DFT results

## Ti6Rh5Au (Immm)
r²SCAN results
E_form: -0.71 eV/atom

## BaEuAsI (R3m)
r2SCAN+rVV10 results
E_form: -1.70 eV/atom

## Ti3GaC (Pmmn, #59)
r²SCAN results
E_form: -0.67 eV/atom

## CsReBr4 (Pbca)
r2SCAN+rVV10 results
E_form: -1.00 eV/atom
experimental value: Cs2Re2Br8 (phase not stated): formation enthalpy = -1171 kJ/mol (from heat of oxidation in aqueous bromate, solution calorimetry)

## YZrPt (Pnma, #62)
r²SCAN results
E_form: -0.97 eV/atom

## Rb2Ag(CO3)2 (C2/m)
r²SCAN results
E_form: -1.49 eV/atom

## Na4BaCu3F12 (Im-3, #204)
r2SCAN+U results
E_form: -2.67 eV/atom

## La2Y3Si4 (P21/c, #14)
r²SCAN results
E_form: -0.85 eV/atom